HSE gives the complex formed by a C dopant on an O site and a Zr dopant on a Hf site in ferroelectric orthorhombic hafnia (charge -1, spin 1/2, on the O site with 4 Hf at a mean 2.18 Å, about C1 symmetry, nucleus: O with 3 Hf at 2.02 to 2.16 Å, 2.84 Å from the atom with the most spin) (remark: this charge is never the stable one; the electron may be partly the host's own) a l = 1 component of the spin population in the atom's PAW sphere of 0.012 electrons.
RPBE//rev-vdW-DF2 predicts that SiH2I2* → SiH2I* + I* over Si-terminated NiSi2(111) in the presence of 1.7 PF3 per nm² (1.15 nm² cell) (remark: not checked against measurements; an adsorbed state may be short-lived) has a reaction energy relative to isolated adsorbed species, without coadsorbate interactions of -1.22 eV.
PBEsol on HSE06 geometries gives Ti on La's site in hexagonal La2O3 (P-3m1) (charge +2, spin 1/2, about Cs symmetry, nucleus: La with 7 O at 2.33 to 2.76 Å, 2.76 Å from the atom with the most spin, mean of 2 alike) a spin-up minus spin-down electron count in the atom's Voronoi cell of -0.004 electrons.
LAK on r2SCAN geometries gives an O atom (bonded to 1 Ga and 2 Zn; 2.75 Å from the defect) at an O vacancy holding one H (charge -1; as H on metal; the missing O was bonded to 4 Zn; nearest metals Zn at 1.6 Å, Zn at 1.8 Å, Zn at 2.1 Å, Zn at 2.3 Å and Zn at 3.1 Å) in amorphous Ga-Zn mixed oxide with a molar Ga-to-Zn ratio of 1:5 (remark: such values missed their lab check; a learned potential made the glass; it may ionize in a larger cell; metals trap two of the electrons, and in HSE06 such forms are almost never as stable as charge +1; the sign means little, as η is near 1) a ¹⁷O quadrupolar coupling constant C_Q of 3.12 MHz.
r2SCAN-D4/SMD//B3LYP-D4 gives cleavage of Si(SiH3)F2-H at the Si-H bond by OH⁻ in the presence of N(CH3)4⁺ in aqueous solution, as a model of silicon (3 further explicit waters, etchant at 1 mol/L, its parts already together, associative path) (remark: this method missed its lab check; no saddle was found, so a constrained structure stands in for it) a relative Gibbs energy of TS1 (Si-O bond forming and H transfer, 25 °C, separated reactants taken as zero) of 28.7 kJ/mol.
GGA-PBEsol gives Zr at the coincidence interface of Mo(110) with β-Si3N4(0001) (one solute atom per 1.05 nm², matched at 15:2 surface cells, rotated by 19.5°, Si3N4 strained by 3.6% and 1.5%) (remark: the same calculation in r2SCAN missed its lab check; an idealized interface, with no sites tried inside the Si3N4; the fracture surfaces are metastable; the parted face has a broken bond, near which the guest sits; includes a transfer of charge that parted faces wouldn't have) a solute-induced change in the work of separation per solute atom in the Rice-Wang model, solute on the Si3N4 side after fracture (negative = embrittling) of -1.72 eV.
DD-PBE0 on HSE06 geometries predicts that the complex formed by a C dopant on an O site and a Cl dopant on an O site in beta-gallium(III) oxide (C2/m, monoclinic) (charge 0, spin 1/2, on the O site with 3 Ga at a mean 1.91 Å and the O site with 4 Ga at a mean 2.01 Å, about Cs symmetry, nucleus: O with 3 Ga at 1.83 to 1.96 Å, 2.85 Å from the atom with the most spin, mean of 2 alike) (remark: this charge is never the stable one) has a ¹⁷O isotropic hyperfine coupling constant of -18.9 MHz, an electron–nuclear dipolar coupling constant T for ¹⁷O (A∥ = A_iso + 2T) of -4.22 MHz, a quadrupolar coupling constant χ of oxygen-17 of 6.50 MHz and a spin-up minus spin-down electron count in the atom's Voronoi cell of 0.026 electrons.
HSE gives N on O's site in cubic Y2O3 (Ia-3) (net spin 2 μB at charge +3 and 1 μB at charge +2) (remark: it has rearranged away from the named sites; one charge is never the lowest (negative U); the host also self-traps holes; such barriers missed their lab check, and real ones can be far lower) a classical barrier to hole trapping by the defect in charge state +2, from configuration-coordinate curves of 0.00 eV and a Marcus barrier for hole capture in charge state +2 of 0.00 eV.
RPBE gives Zn substituting for Ni at the (011) twin boundary in MnP-type NiSi (1.51 solute atoms per nm²) (remark: not checked against measurements) a segregation energy from the same sort of site in bulk NiSi (negative if bound) at the most stable site of -0.53 eV.
r2SCAN-D4/SMD//B3LYP-D4 predicts that the aqueous oxidation of the Si-Si bond of SiH2(SiH3)-SiH3 (a cluster model of silicon) by H2O2 with HCl (3 further explicit waters, etchant at 1 mol/L, its parts already together, one-step oxidation) (remark: this method missed its lab check; the change with temperature is unreliable; another saddle is lower in this method) has a log10 of the pseudo-first-order Eyring rate constant per bond in s⁻¹ at 80 °C and 1 mol/L preassociated etchant of -3.5.
BEEF-vdW on rev-vdW-DF2 geometries predicts that an ordered monolayer of the alkene C12H7F17 (Si-H* + R-CH=CH2 → Si-CH2CH2R*, R = 1H,1H,2H,2H-perfluorodecyl) on (110) face of Si with one Si–H bond per top-layer atom (remark: this kind of calculation missed its lab check) has a grafting density σ with the lower energy per molecule (tested at 2.39 and 3.19) of 3.19 molecules/nm².
BEEF-vdW on rev-vdW-DF2 geometries gives an ordered monolayer of the thiol C12H26S (R-SH → RS* + ½ H2, R = dodecyl) on clean Re(0001) (3.81 molecules per nm², 1 per cell) (remark: this kind of calculation missed its lab check; such changes were mostly too negative) a work function change upon coating of -1.60 eV.